Calculated properties

crystal  system  theory  remark  change from the bulk in the spacing between cation layers 7 and 8 (counted from the polarization's positive face) [%]
slab model of the orthorhombic Pca21 Hf0.5Zr0.5O2 (011) surface (free-standing, 8 cation layers)  polar axis c, Hf and Zr in alternate planes, at -3% biaxial strain, bare  r2SCAN+rVV10  this method missed its lab check; it may have no barrier to the lower form; only metastable  -13.2